Calculated properties

Compound; System; Method; Remark; Reverse activation energy from the adsorbed products [eV]
amorphous SiO₂ with an OH coverage of 4.1 nm⁻²; "etch step (*O)SiF3 + HF(g) + H2O(g) → *OH + H2O(g) + SiF4(g) (HF breaking the last Si-O back bond, with H2O as the proton's relay; once the site has reacted with 1 HF), at a site where one Si atom starts bonded to F at 1.56, F at 1.57, F at 1.57, O at 1.59 Å, 1.45 nm² cell"; ωB97M-V//r²SCAN+rVV10 with a CCSD(T) cluster correction; "r2SCAN+rVV10 missed its lab check on barriers; a barrierless path may exist; one patch of a glass that a learned potential made; one site of one small amorphous model; the surface is metastable, as it has a lower form"; 0.32